Formula  Symmetry  System  Functional  Result
ScRhNiZn  No. 216  neutral Rh-on-Sc antisite defect, 32-atom cell, from the pure elements  r2SCAN meta-GGA  energy of formation 2.15 eV
BaRuIrGe₂  No. 119  (100) face, 17.1 Å film  PET-OMat-S (machine-learned potential)  surface energy per unit area 1.20 J m⁻²